First-principles data

r²SCAN ΔSCF run on a-InGaZnO (In:Ga:Zn = 2:1:2), Ga atom (neighbours O at 1.86, 1.88, 1.90, 1.98 and 2.33 Å; nearest metal Zn at 2.85 Å), defect-free, melt-quenched sample 5 (remark: not checked against measurements; a learned potential made the glass) finished: Ga 2p core-level binding energy shift relative to the Ga average in the defect-free film = -0.14 eV
r²SCAN ΔSCF run on amorphous oxide of Ga and Zn in the atomic ratio 5:1, Ga atom (with a share of the trapped electrons; neighbours O at 1.86, 1.88 and 1.90 Å; nearest metal Ga at 2.40 Å; 2.78 Å from the defect) at interstitial H (charge -1; as a hydroxyl; nearest metals Ga at 2.5 Å, Ga at 2.8 Å, Ga at 2.8 Å, Ga at 2.8 Å and Zn at 3.2 Å) (remark: not checked against measurements; a learned potential made the glass; metals trap two of the electrons; without the cell's charged background, about 0.2 eV higher per unit of positive charge) finished: Ga 2p core-level binding energy shift relative to the Ga average in the defect-free film = -0.66 eV
r²SCAN ΔSCF run on a-InGaZnO (In:Ga:Zn = 2:3:1), Ga atom (with a share of the trapped electrons; neighbours O at 1.86, 1.90 and 1.91 Å; nearest metal In at 2.61 Å; 1.95 Å from the defect) at an O vacancy with one H 4.2 Å away (charge -1; as H on metal; the missing O was bonded to 2 In and 2 Ga; the metals nearest to the vacant site are In at 1.6 Å, Zn at 1.8 Å, Ga at 1.9 Å, Ga at 3.1 Å and Ga at 3.6 Å) (remark: not checked against measurements; a learned potential made the glass; it may ionize in a larger cell; metals trap two of the electrons, and in HSE06 such forms are almost never as stable as charge +1; without the cell's charged background, about 0.2 eV higher per unit of positive charge) finished: Ga 2p core-level binding energy shift relative to the Ga average in the defect-free film = -0.70 eV
HSE06 ΔSCF on r²SCAN geometries run on a-InGaZnO (In:Ga:Zn = 1:2:1), Ga atom (neighbours O at 1.87, 1.90 and 1.92 Å; H at 1.57 Å; nearest metal Zn at 3.00 Å; 1.57 Å from the defect) at an O vacancy holding one H (charge +1; as H on metal; the missing O was bonded to 2 Ga and 1 Zn; nearest metals Ga at 1.6 Å, Zn at 2.6 Å, Ga at 2.7 Å, Ga at 2.9 Å and Ga at 3.1 Å) (remark: not checked against measurements; a learned potential made the glass; without the cell's charged background, about 0.2 eV higher per unit of positive charge) finished: Ga 2p core-level binding energy shift relative to the Ga average in the defect-free film = 0.32 eV
HSE06 ΔSCF on r²SCAN geometries run on a-Ga2O3, Ga atom (with a share of the trapped electrons; neighbours O at 1.88, 2.01, 2.04 and 2.34 Å; nearest metal Ga at 2.64 Å; 1.67 Å from the defect) at an O vacancy (charge 0; the missing O was bonded to 3 Ga; nearest metals Ga at 1.7 Å, Ga at 1.7 Å, Ga at 2.1 Å, Ga at 3.1 Å and Ga at 3.2 Å) (remark: not checked against measurements; a learned potential made the glass) finished: Ga 2p core-level binding energy shift relative to the Ga average in the defect-free film = -0.86 eV
PBEsol ΔSCF on HSE06 geometries run on pseudomorphic Al0.25Ga0.75N on GaN(0001), Ga atom (bonded to 3 N at 1.98 to 2.10 Å and 1 Ga at 2.67 Å; 1.8 Å from the defect's centre; 1.7 Å into the Al0.25Ga0.75N from the interface at the Ga face (0001) of GaN) at an N vacancy (charge -1; 1.0 Å into the Al0.25Ga0.75N from the interface at the Ga face (0001) of GaN) in a stack (remark: atoms' shifts narrowly missed their lab check; one small model of the interface; the alloy is an ordered stand-in; includes this model's interface dipole) finished: Ga 2p XPS peak shift towards higher binding energy from the mean peak position inside defect-free GaN = -0.68 eV, gallium 2p chemical shift excluding final-state screening, referred to the average photoemission line inside the GaN without the defect = -0.19 eV, Ga 2p final-state shift vs. the average peak position in the interior of the pristine GaN = -0.49 eV
HSE06 ΔSCF run on Al2O3 on InGaZnO4 (both amorphous), Ga atom (bonded to 4 O at 1.82 to 1.90 Å; 3.4 Å from the defect's centre; 1.2 Å into the amorphous InGaZnO4 from the interface) at an O vacancy with added H (charge +3; 0.4 Å into the amorphous InGaZnO4 from the interface) in a stack (remark: atoms' shifts narrowly missed their lab check; one small model of the interface; includes a wider rearrangement of the stack; an unsure alignment; atoms move off their sites; the passivant doesn't stay bonded at the defect) finished: defect-induced shift in the Ga 2p binding energy of the same atom = 0.78 eV
LAK ΔSCF on r²SCAN geometries run on amorphous oxide of In and Ga in the atomic ratio 2:1, Ga atom (neighbours O at 1.88, 1.91, 1.96 and 2.21 Å; H at 1.56 Å; nearest metal Ga at 2.79 Å; 1.56 Å from the defect) at interstitial H (charge -1; as H on metal; nearest metals Ga at 1.6 Å, In at 2.1 Å, Ga at 3.0 Å, Ga at 3.1 Å and Ga at 3.4 Å) (remark: not checked against measurements; a learned potential made the glass; usually not the lowest form at this charge; without the cell's charged background, about 0.2 eV higher per unit of positive charge) finished: Ga 2p core-level binding energy shift relative to the Ga average in the defect-free film = -0.68 eV
r²SCAN ΔSCF run on amorphous oxide of Ga and Zn in the atomic ratio 2:1, Ga atom (neighbours O at 1.86, 1.87 and 1.98 Å; H at 1.54 Å; nearest metal Ga at 2.83 Å; 1.54 Å from the defect) at interstitial H (charge -1; as H on metal; nearest metals Ga at 1.5 Å, Ga at 3.3 Å, Zn at 3.3 Å, Ga at 3.3 Å and Ga at 3.4 Å) (remark: not checked against measurements; a learned potential made the glass; usually not the lowest form at this charge; includes a lasting rearrangement of the glass; without the cell's charged background, about 0.2 eV higher per unit of positive charge) finished: Ga 2p core-level binding energy shift relative to the Ga average in the defect-free film = -0.01 eV
r²SCAN ΔSCF run on amorphous oxide of Ga and Zn in the atomic ratio 1:2, Ga atom (with a share of the trapped electrons; neighbours O at 1.89, 2.01 and 2.04 Å; nearest metal Zn at 2.61 Å; 1.65 Å from the defect) at an O vacancy holding one H (charge -1; as H on metal; the missing O was bonded to 1 Ga and 3 Zn; nearest metals Ga at 1.7 Å, Zn at 1.9 Å, Zn at 2.1 Å, Zn at 2.3 Å and Ga at 3.5 Å) (remark: not checked against measurements; a learned potential made the glass; metals trap two of the electrons, and in HSE06 such forms are almost never as stable as charge +1; without the cell's charged background, about 0.2 eV higher per unit of positive charge) finished: Ga 2p core-level binding energy shift relative to the Ga average in the defect-free film = -0.44 eV
HSE06 ΔSCF on r²SCAN geometries run on amorphous In-Ga oxide (In:Ga = 1:5), Ga atom (with a share of the trapped electrons; neighbours O at 1.89, 1.89 and 1.92 Å; nearest metal Ga at 2.45 Å; 2.78 Å from the defect) at interstitial H (charge -1; as a hydroxyl; nearest metals Ga at 2.3 Å, Ga at 2.8 Å, Ga at 2.8 Å, Ga at 2.8 Å and Ga at 3.2 Å) (remark: not checked against measurements; a learned potential made the glass; the structure isn't a minimum in HSE06; metals trap two of the electrons, and in HSE06 such forms are almost never as stable as charge +1; without the cell's charged background, about 0.2 eV higher per unit of positive charge) finished: Ga 2p core-level binding energy shift relative to the Ga average in the defect-free film = -0.98 eV
PBEsol ΔSCF on HSE06 geometries run on Al2SiO5 on (0001)-oriented GaN, Ga atom (bonded to 3 N at 1.89 to 1.91 Å and 1 Cl at 2.40 Å; bonded to the added Cl; 1.2 Å into the GaN from the interface at the Ga face (0001) of GaN) at a Ga dangling bond (backed by three N) with added Cl (charge +2; at the interface at the Ga face (0001) of GaN) in a stack (remark: atoms' shifts narrowly missed their lab check; one small model of the interface; includes a wider rearrangement of the stack; atoms move off their sites) finished: defect-induced shift in the Ga 2p binding energy of the same atom = 1.39 eV, initial-state part of the defect-induced Ga 2p BE shift (same atom, with vs. without the defect) = 1.38 eV, final-state contribution to the Ga 2p core-level shift relative to the same atom without the defect = 0.01 eV
HSE06 ΔSCF run on SiO2 on InGaZnO4 (both amorphous), Ga atom (bonded to 4 O at 1.78 to 1.93 Å; 4.3 Å from the defect's centre; 1.1 Å into the amorphous InGaZnO4 from the interface) at C on O's site with added H (charge +5; 5.2 Å into the amorphous InGaZnO4 from the interface) in a stack (remark: atoms' shifts narrowly missed their lab check; one small model of the interface; includes a wider rearrangement of the stack; an unsure alignment; atoms move off their sites) finished: gallium 2p binding energy minus its average over the interior of the amorphous InGaZnO4 lacking the defect = 0.84 eV
LAK ΔSCF on r²SCAN geometries run on amorphous oxide of Ga and Zn in the atomic ratio 1:5, Ga atom (neighbours O at 1.78, 1.80 and 1.81 Å; nearest metal Zn at 2.87 Å; 1.88 Å from the defect) at an O vacancy (charge +2; the missing O was bonded to 2 Ga and 1 Zn; nearest metals Ga at 1.9 Å, Zn at 2.2 Å, Zn at 3.3 Å, Zn at 3.5 Å and Zn at 3.5 Å) (remark: not checked against measurements; a learned potential made the glass; includes a lasting rearrangement of the glass; without the cell's charged background, about 0.2 eV higher per unit of positive charge) finished: Ga 2p core-level binding energy shift relative to the Ga average in the defect-free film = 0.71 eV
r²SCAN ΔSCF run on zinc blende gallium phosphide, complex formed by a N dopant on a P site and an O dopant on a P site, charge -1, atom: Ga with 1 O at 2.02 Å, 2 P at 2.43 to 2.46 Å and 1 Ga at 2.62 Å, 2.0 Å from the defect (remark: such values missed their lab check, which had only other elements; one k-point can split like atoms by about 0.3 eV) finished: change in gallium 2p binding energy from its perfect-crystal value = -0.39 eV, initial-state component of the gallium 2p XPS chemical shift, referenced to the defect-free host = -0.48 eV, final-state term of the Ga 2p CLS (referenced to the defect-free bulk) = 0.09 eV
HSE06 ΔSCF on r²SCAN geometries run on a-InGaZnO (In:Ga:Zn = 1:3:2), metal with a share of the trapped electrons at interstitial H (charge -1; with two electrons trapped on metals) (remark: not checked against measurements; a learned potential made the glass; without the cell's charged background, about 0.2 eV higher per unit of positive charge; some sites include a lasting rearrangement of the glass; most sites are probably less stable than at charge +1) finished: mean shift in Ga 2p core-electron binding energy (ΔCEBE) across 20 sites where the atom is gallium, measured from that element's average in the defect-free film = -0.49 eV, Ga 2p binding energy minus its mean value in the defect-free film (minimum over 20 Ga sites) = -1.04 eV, Ga 2p binding energy minus its mean over Ga atoms in the defect-free film, highest of 20 sites where the atom in question is Ga = 0.04 eV, mean shift in Zn 2p core-electron binding energy (ΔCEBE) across 6 sites where the atom is zinc, measured from that element's average in the defect-free film = -0.15 eV, Zn 2p binding energy minus its mean value in the defect-free film (minimum over 6 Zn sites) = -0.52 eV, Zn 2p binding energy minus its mean over Zn atoms in the defect-free film, highest of 6 sites where the atom in question is Zn = 0.11 eV
PBEsol ΔSCF on r²SCAN geometries run on zinc blende gallium arsenide, complex formed by an As antisite on the Ga site and a Zn dopant on a Ga site, charge +1, atom: Ga with 4 As at 2.44 to 2.50 Å, 4.1 Å from the defect (remark: such values missed their lab check, which had only other elements; one k-point can split like atoms by about 0.3 eV) finished: change in gallium 2p binding energy from its perfect-crystal value = 0.32 eV
r²SCAN ΔSCF run on a-InGaZnO (In:Ga:Zn = 1:3:6), Ga atom (neighbours O at 1.82, 1.88, 1.89 and 1.89 Å; nearest metal Ga at 3.02 Å; 2.87 Å from the defect) at interstitial H (charge +1; as a hydroxyl; nearest metals Ga at 2.4 Å, Ga at 2.5 Å, Zn at 2.6 Å, Zn at 2.7 Å and Ga at 2.9 Å) (remark: not checked against measurements; a learned potential made the glass; without the cell's charged background, about 0.2 eV higher per unit of positive charge) finished: Ga 2p core-level binding energy shift relative to the Ga average in the defect-free film = 0.22 eV
LAK ΔSCF on r²SCAN geometries run on amorphous oxide of In and Ga in the atomic ratio 1:2, Ga atom (neighbours O at 1.87, 1.90, 1.98, 2.00 and 2.09 Å; nearest metal In at 3.08 Å; 2.7 Å from the defect) at interstitial H (charge +1; as a hydroxyl; nearest metals Ga at 2.3 Å, In at 2.4 Å, In at 2.6 Å, Ga at 2.7 Å and In at 2.9 Å) (remark: not checked against measurements; a learned potential made the glass; without the cell's charged background, about 0.2 eV higher per unit of positive charge) finished: Ga 2p core-level binding energy shift relative to the Ga average in the defect-free film = 0.01 eV
r²SCAN ΔSCF run on a-InGaZnO (In:Ga:Zn = 3:2:1), Ga atom (neighbours O at 1.84, 1.84 and 1.88 Å; H at 1.65 Å; nearest metal In at 3.18 Å; 1.65 Å from the defect) at an O vacancy holding two H (charge 0; as two H on metals; the missing O was bonded to 2 In, 1 Ga and 1 Zn; nearest metals Zn at 1.7 Å, Ga at 2.0 Å, In at 2.8 Å, In at 2.8 Å and In at 3.2 Å) (remark: not checked against measurements; a learned potential made the glass; includes a lasting rearrangement of the glass) finished: Ga 2p core-level binding energy shift relative to the Ga average in the defect-free film = 0.04 eV
LAK ΔSCF on r²SCAN geometries run on a-InGaZnO (In:Ga:Zn = 1:4:1), Ga atom (with a share of the trapped electrons; neighbours O at 1.89, 1.95 and 1.95 Å; nearest metal Ga at 2.59 Å; 1.56 Å from the defect) at an O vacancy (charge 0; the missing O was bonded to 2 Ga and 1 Zn; nearest metals Ga at 1.5 Å, Ga at 1.6 Å, Zn at 2.2 Å, Zn at 3.6 Å and Zn at 3.6 Å) (remark: not checked against measurements; a learned potential made the glass) finished: Ga 2p core-level binding energy shift relative to the Ga average in the defect-free film = -0.05 eV